## F6K4Ni in R-3c, No. 167
r²SCAN+U results
field gradient Vzz (Ni): 0.061 ×10²¹ V/m²
field gradient's asymmetry (Ni): 0.00
quadrupole coupling size (Ni): 0.237 MHz
highest NQR line (Ni): 0.119 MHz
field gradient Vzz (F): 5.78 ×10²¹ V/m²
field gradient's asymmetry (F): 0.13